Simulation summary

Q: What does r²SCAN give for VGe₂ on ZnTe(001)?
A: The interface energy is 0.97 J/m².